DFT results

We ran transition-state theory on rev-vdW-DF2//r2SCAN+rVV10 on the reaction Mo(cht)(CO)3 → C10H7MoO3* + H* (by C-H scission, on the surface's metal atoms; Mo(cht)(CO)3 = tricarbonyl(cycloheptatriene)molybdenum) at a full inhibitor layer of 3-hexyne (bound by hexyne → C6H9* + ½ H2; 2.8 per nm²), less one molecule per cell, on bare TiN(100) (1.78 nm² cell, gas at 10 Pa) (remark: not checked against measurements; from a constrained structure, not a true saddle; other bonds change too; with estimated vibrations) and found that its log10(k_rev/s⁻¹) at 250 °C is 9.3 and its log10 of the reactive uptake coefficient at 250 °C is -12.7.

When the reaction Mo(cht)(CO)3 → Mo(cht)(CO)2* + CO* (Mo(cht)(CO)3 = tricarbonyl(cycloheptatriene)molybdenum) at a full inhibitor layer of butanal (bound by butanal → C4H7O* + ½ H2; 4.0 per nm²), less one molecule per cell, on bare W(110) surface (supercell area 1.48 nm², p_gas = 10 Pa) is calculated with transition-state theory on optB88-vdW//r2SCAN+rVV10 (remark: not checked against measurements; a higher saddle may lie on the way; a spectator ligand has slipped on or left its metal; from a constrained structure, not a true saddle; the inhibitors move aside, over an unknown barrier; with estimated vibrations), the log10(k_rev/s⁻¹) at 250 °C is 7.6.

We ran transition-state theory on optB88-vdW//r2SCAN+rVV10 on the reaction Mo(cht)(CO)3 → Mo(cht)(CO)2* + CO* (Mo(cht)(CO)3 = tricarbonyl(cycloheptatriene)molybdenum) at a full inhibitor layer of aniline (bound by aniline → C6H6N* + ½ H2; 2.6 per nm²) on bare Mo(110) (1.54 nm² cell, gas at 10 Pa) (remark: not checked against measurements; from a constrained structure, not a true saddle; the top is only an upper limit; the top may be a constrained point on the way into the layer; with estimated vibrations) and found that its log10(k_rev/s⁻¹) at 250 °C is -10.2 and its log10 of the reactive uptake coefficient at 250 °C is -27.0.

We ran transition-state theory on r2SCAN+rVV10 on the reaction O-H* + MoO2Cl2 → O-MoO2Cl* + HCl at a full inhibitor layer of 3-hexyne (bound by hexyne + H* → C6H11*; 2.8 per nm²), less one molecule per cell, on OH-covered wurtzite CoO(0001) (5.7 bridging OH/nm²) as a model for the native oxide on Co (supercell area 1.40 nm², p_gas = 10 Pa) (remark: not checked against measurements; other bonds change too; with estimated vibrations) and found that its log10(k_rev/s⁻¹) at 400 °C is 10.0.